## an O vacancy with added F near the interface of amorphous HfO2 on amorphous Al2O3, 1.9 Å into the amorphous HfO2 from interface 1
HISS results
remark: one site in one model; not checked against measurements
energy released on binding a free F atom, with the defect in charge state 0 both before and after: 6.61 eV
energy released on binding a free F atom, with the defect in charge state -1 both before and after: 6.70 eV
fluorine binding energy (positive when bound, relative to the free atom) for E_F at the bottom of the conduction band of amorphous HfO₂: 5.40 eV

## C dangling bond (backed by three Si, a C adatom over a second-layer C) with added F near the interface of nitrided SiO2 on the polar faces of 4H-SiC, 0.4 Å into the amorphous SiO2 from interface 1, the Si face, (0001), of 4H-SiC against nitrided SiO2
DFT-HSE06 results
remark: one site in one model; the site was built around H, so may be tight; a lower structure may be missing; not checked against measurements
energy released on binding a free F atom, with the defect in charge state +1 both before and after: 1.28 eV
energy released on binding a free F atom, with the defect in charge state 0 both before and after: 4.98 eV
energy required to remove the bound F as a free atom when the Fermi level lies at the 4H-SiC valence band maximum (VBM): 2.45 eV
binding energy relative to an isolated F atom with the Fermi level at midgap of 4H-SiC (positive = bound): 4.02 eV
binding energy relative to an isolated F atom with the Fermi level at the conduction band minimum of 4H-SiC (positive = bound): 4.98 eV

## an N dangling bond (backed by two Ga and one Al) with added F near the interface of Si3N4 on the polar faces of Al0.25Ga0.75N, 1.1 Å into the Al0.25Ga0.75N from interface 2, the N face, (000-1), of Al0.25Ga0.75N against Si3N4
DFT-HSE06 results
remark: one site in one model; the site was built around H, so may be tight; a lower structure may be missing; the passivant doesn't stay bonded at the defect; the defect moves or rebonds away from this site; its depth differs with its charge; not checked against measurements
energy released on binding a free F atom, with the defect in charge state -1 both before and after: 2.88 eV
F binding energy relative to the gas-phase atom (positive when bound, E_F midway between the VBM and CBM of Al₀.₂₅Ga₀.₇₅N): 2.88 eV
energy gain on capture of a neutral F atom from vacuum (Fermi level at the Al₀.₂₅Ga₀.₇₅N conduction-band minimum, positive if exothermic): 4.44 eV

## Ge-Ge + F complex at a regular bond near the nitrided GeO₂/Ge(001) interface, 1.1 Å into the Ge from interface 2
DFT-r2SCAN results
remark: one site in one model; not checked against measurements
energy released on binding a free F atom, with the defect in charge state 0 both before and after: 3.02 eV
binding energy E_b with respect to a free F atom (E_F at the Ge VBM, E_b > 0 if bound): 3.54 eV
F binding energy with respect to the isolated atom, Fermi energy at the centre of the Ge band gap (positive if binding is favourable): 3.40 eV

## W on Ga's site with added F near the interface of amorphous HfO2 on amorphous InGaZnO4, 1.4 Å into the amorphous InGaZnO4 from interface 1
HISS results
remark: one site in one model; includes a wider rearrangement of the stack; not checked against measurements
energy released on binding a free F atom, with the defect in charge state +2 both before and after: 4.01 eV
energy released on binding a free F atom, with the defect in charge state +1 both before and after: 5.79 eV
E_b(F) at E_F = E_V of a-InGaZnO₄ (vs. free F atom, E_b > 0 means bound): 0.07 eV
energy required to remove the F atom to a free atom, with the Fermi level at midgap of amorphous InGaZnO₄: 1.84 eV
fluorine binding energy (positive when bound, relative to the free atom) for E_F at the bottom of the conduction band of amorphous InGaZnO₄: 3.67 eV

## arsenic dangling bond with two Ga neighbours and one Al neighbour plus an added F atom, near an Al₂O₃/GaAs(001) (As-terminated) interface, 1.0 Å into the GaAs from interface 2, the lower As-terminated (001) face of GaAs against Al2O3
DFT-r2SCAN results
remark: one site in one model; the site was built around H, so may be tight; a lower structure may be missing; the passivant doesn't stay bonded at the defect; the defect moves or rebonds away from this site; not checked against measurements
energy gain on capture of a neutral F atom from vacuum (Fermi level at the GaAs conduction-band minimum, positive if exothermic): 5.53 eV

## nitrogen-vacancy–fluorine complex near the interface of Al₂O₃-capped GaN(0001), 4.1 Å into the GaN from interface 1, the Ga face, (0001), of GaN against Al2O3
DFT-r2SCAN results
remark: one site in one model; not checked against measurements
energy released on binding a free F atom, with the defect in charge state +2 both before and after: 6.48 eV
energy released on binding a free F atom, with the defect in charge state +1 both before and after: 4.25 eV
energy released on binding a free F atom, with the defect in charge state 0 both before and after: 4.70 eV
energy gain upon attaching an isolated fluorine atom with the electron chemical potential at the VBM of GaN: 6.40 eV
F binding energy relative to the gas-phase atom (positive when bound, E_F midway between the VBM and CBM of GaN): 5.22 eV
energy gain on capture of a neutral F atom from vacuum (Fermi level at the GaN conduction-band minimum, positive if exothermic): 4.70 eV

## an O vacancy with added F near the interface of Al2O3 on Ge(001), 0.4 Å into the amorphous Al2O3 from interface 1, the upper (001) face of Ge against Al2O3
DFT-r2SCAN results
remark: one site in one model; includes a wider rearrangement of the stack; the carrier is trapped on other atoms nearby; its rebonding leaves an atom further out short of a bond; its depth differs with its charge; not checked against measurements
energy released on binding a free F atom, with the defect in charge state -1 both before and after: 5.18 eV

## V_As + F near the Al₂O₃/In₀.₅Ga₀.₅As(001) interface with cation termination, 4.9 Å into the In0.5Ga0.5As from interface 1, the upper cation-terminated (001) face of In0.5Ga0.5As against Al2O3
HISS results
remark: one site in one model; includes a wider rearrangement of the stack; not checked against measurements
energy released on binding a free F atom, with the defect in charge state +2 both before and after: 5.74 eV
energy released on binding a free F atom, with the defect in charge state +1 both before and after: 4.47 eV
energy released on binding a free F atom, with the defect in charge state 0 both before and after: 5.07 eV
energy gain upon attaching an isolated fluorine atom with the electron chemical potential at the VBM of In₀.₅Ga₀.₅As: 5.34 eV
F binding energy relative to the gas-phase atom (positive when bound, E_F midway between the VBM and CBM of In₀.₅Ga₀.₅As): 4.92 eV
energy gain on capture of a neutral F atom from vacuum (Fermi level at the In₀.₅Ga₀.₅As conduction-band minimum, positive if exothermic): 4.83 eV

## Sn on In's site with added F near the interface of amorphous HfO2 on amorphous In2O3, 0.3 Å into the amorphous In2O3 from interface 1
HISS results
remark: one site in one model; not checked against measurements
energy released on binding a free F atom, with the defect in charge state +1 both before and after: 2.11 eV